DFT results

crystal, symmetry, theory, ΔH_f [eV atom⁻¹], experiment
MoO8V2, P1, DFT-r2SCAN, -2.31, -
CsHgSb, P63/mmc, DFT-r2SCAN, -0.49, -
ClO4PbRe, P3m1, DFT-r2SCAN, -1.64, -
ScI2F, Immm, vdW-DF-cx, -2.17, -
As3Be4K, P4/mmm, DFT-r2SCAN, -0.36, -
O9Ti3Y2, P21/m, DFT-r2SCAN, -3.56, -
β-HgI2O6, -, r2SCAN+rVV10, -0.37, -
F6KO5Ta3, P-62m, DFT-r2SCAN, -3.29, -
AgTmTe2, P3m1, r2SCAN+rVV10, -1.01, -
B2Ir5Mg2Zn, P4/mbm, DFT-r2SCAN, -0.51, -
GeO4Ti, P2/c, DFT-PBEsol, -2.41, -
Cs3F6Lu, Fm-3m, DFT-r2SCAN, -3.52, -
BiNb6Sn, Pm-3, DFT-PBEsol, -0.12, -
PtSiSr, I41md, DFT-r2SCAN, -0.97, -
I3KSn, R3c, r2SCAN+rVV10, -0.96, -
TlY2GaS4, R-3m, DFT-HSE06, -1.58, -
AsKRu, P4/nmm, r2SCAN+rVV10, -0.44, -
SSeSn2, Pmc21, vdW-DF3-opt2, -0.50, -
beta-BrHfN, R-3m, r2SCAN+rVV10, -1.95, -
In2Pd9Sn, P4/mmm, DFT-r2SCAN, -0.48, -
K2MoSe4, Pnma, r2SCAN+rVV10, -0.95, -
AlB2, P6/mmm, DFT-r2SCAN, -0.04, formation enthalpy -67 kJ/mol (hexagonal)
O3RbRe, Pm-3m, DFT-PBEsol, -1.71, -
HP-LaPtSn, -, DFT-r2SCAN, -1.16, -